Calculated properties

Compound, Symmetry, Theory, Index of refraction along c at a wavelength of 589 nm, Refractive index along the b axis at 589 nm, Refractive index along a* (λ = 589 nm)
monoclinic RbZnInAs2, "C2/m, No. 12", r2SCAN+rVV10 shifted to the HSE06 gap, 3.18, 3.40, 3.87